Relaxed structures from a DFT study of gaseous FeCpMe(CO)2; name: dicarbonyl(cyclopentadienyl)(methyl)iron

They can include metastable forms and fragments. An ion may have rearranged or come apart. Learned potentials proposed many of the starting structures.

The neutral form of FeCpMe(CO)2 (8 C, 1 Fe, 8 H and 2 O atoms, singlet), relaxed in ωB97X-D3(BJ):
19
pbc="F F F"
Fe 0.362 -0.256 -0.017
C 0.789 1.662 -0.761
C 0.867 1.672 0.65
C -0.417 1.286 1.169
C -1.279 1.062 0.064
C -0.543 1.27 -1.132
H 1.604 1.892 -1.448
H 1.75 1.911 1.242
H -0.685 1.196 2.221
H -2.313 0.726 0.123
H -0.923 1.165 -2.147
C -0.993 -1.758 0.056
H -1.587 -1.668 0.979
H -0.564 -2.773 0.038
H -1.676 -1.674 -0.804
C 1.222 -1.133 1.253
O 1.745 -1.701 2.098
C 1.099 -1.149 -1.352
O 1.541 -1.729 -2.234

The cation of FeCpMe(CO)2 (8 C, 1 Fe, 8 H and 2 O atoms, charge +1, doublet), relaxed in ωB97X-D3(BJ):
19
pbc="F F F"
Fe 0.262 -0.29 0.053
C 0.778 1.651 -0.753
C 0.859 1.701 0.651
C -0.423 1.33 1.186
C -1.304 1.086 0.096
C -0.553 1.24 -1.106
H 1.591 1.857 -1.451
H 1.748 1.947 1.234
H -0.679 1.279 2.245
H -2.352 0.799 0.166
H -0.931 1.106 -2.12
C -1.053 -1.773 -0.065
H -1.574 -1.696 0.905
H -0.616 -2.776 -0.165
H -1.778 -1.598 -0.871
C 1.339 -1.164 1.34
O 1.958 -1.703 2.11
C 1.127 -1.206 -1.308
O 1.602 -1.791 -2.146

The anion of FeCpMe(CO)2 (8 C, 1 Fe, 8 H and 2 O atoms, charge -1, doublet), relaxed in ωB97X-D3(BJ):
19
pbc="F F F"
Fe 0.395 -0.366 -0.025
C 0.775 1.718 -0.762
C 0.818 1.815 0.66
C -0.458 1.474 1.162
C -1.293 1.165 0.044
C -0.559 1.386 -1.146
H 1.603 1.927 -1.441
H 1.704 2.04 1.255
H -0.737 1.386 2.213
H -2.33 0.832 0.1
H -0.916 1.22 -2.163
C -0.993 -1.838 0.098
H -1.579 -1.705 1.029
H -0.597 -2.872 0.114
H -1.701 -1.774 -0.751
C 1.314 -1.228 1.299
O 1.817 -2.1 1.887
C 1.128 -1.237 -1.352
O 1.607 -1.845 -2.222

The neutral form of FeMe(CO)2 (3 C, 1 Fe, 3 H and 2 O atoms, quartet), relaxed in ωB97X-D3(BJ):
9
pbc="F F F"
Fe -0.243 0.399 0.216
C 1.237 -0.971 0.083
H 2.224 -0.503 -0.013
H 1.102 -1.615 -0.794
H 1.268 -1.629 0.96
C -2.014 -0.062 0.841
O -3.01 -0.449 1.222
C -0.314 1.974 -0.904
O -0.251 2.858 -1.611

The cation of FeMe(CO)2 (3 C, 1 Fe, 3 H and 2 O atoms, charge +1, quintet), relaxed in ωB97X-D3(BJ):
9
pbc="F F F"
Fe -0.35 0.273 -0.024
C 1.217 -0.897 0.155
H 2.134 -0.317 0.024
H 1.153 -1.665 -0.623
H 1.215 -1.373 1.14
C -2.199 -0.342 0.857
O -3.101 -0.764 1.356
C -0.15 2.086 -1.142
O 0.08 2.998 -1.742

The anion of FeMe(CO)2 (3 C, 1 Fe, 3 H and 2 O atoms, charge -1, triplet), relaxed in ωB97X-D3(BJ):
9
pbc="F F F"
Fe -0.256 0.187 -0.003
C 1.291 -1.202 -0.068
H 2.138 -0.858 0.548
H 1.689 -1.351 -1.082
H 1.008 -2.192 0.317
C -1.748 0.38 1.01
O -2.723 0.573 1.627
C -0.568 1.73 -0.905
O -0.83 2.734 -1.443
